Simulation summary

the saddle point for the gas-phase Sn(CH$_{3}$)$_{4}$ + CH$_{3}$CH$_{2}$OH → Sn(CH$_{3}$CH$_{2}$O)(CH$_{3}$)$_{3}$ + CH$_{4}$ protonolysis reaction (singlet path) was studied in ωB97X-D3(BJ), where its magnitude of the imaginary frequency equals 1220 cm-1 and its total Hirshfeld charge on the first reactant's atoms equals 0.04 e.
the transition state for the gas-phase protolysis reaction WBr5 + HI → WBr4I + HBr (doublet path) was studied in ωB97X-D3(BJ), where its magnitude of the imaginary frequency equals 564 cm-1, its total Hirshfeld charge on the first reactant's atoms equals -0.05 e and its net spin population on the first reactant's atoms equals 0.98.
the transition state of the gas-phase oxidative addition Ir(hfac)(CO) + CH4 → IrH(hfac)(CH3)(CO) (singlet path, step 2 of 2; hfac: hexafluoroacetylacetonate) was studied in ωB97X-D3(BJ), where its magnitude of the imaginary frequency equals 616 cm-1 and its total Hirshfeld charge on the first reactant's atoms equals -0.09 e.
the transition state for the protolysis reaction WBr5 + (CH3)3CNH2 → W((CH3)3CNH)Br4 + HBr in the gas phase (doublet path) was studied in ωB97X-D3(BJ), where its magnitude of the imaginary frequency equals 549 cm-1, its total Hirshfeld charge on the first reactant's atoms equals -0.10 e and its net spin population on the first reactant's atoms equals 1.00.